First-principles data

We ran HSE06+D3(BJ) on a neutral Ti vacancy (site 2 of 4) in HfTi₄Se₅Te₅ (P3m1, No. 156) (45 atoms per supercell, pure elements as reference) (remark: doubtful: it includes the strain energy of another functional's geometry) and found that its ΔEf is 7.35 eV.

We ran r2SCAN meta-GGA on Zr5Ti3Au2Ag2 (Imm2) and found that its enthalpy of formation is -0.24 eV per atom.